According to rev-vdW-DF2, a (100)-oriented film of WRh₂Co (about 8 Å thick ({0001} on the underlying hexagonal axes), with Ir for the outermost Co) has a net spin moment of 0.14 Bohr magnetons per atom.